β-TaBiO4 was studied in r²SCAN, where its mass density equals 9.22 g/cm^3, its energy above the lowest-energy combination of other phases equals 8 meV atom⁻¹ and its E_coh equals 5.99 eV per atom. When TaBiO4 (phase not stated) is measured, the density is 9.149 g/cm³ (from XRD lattice parameters).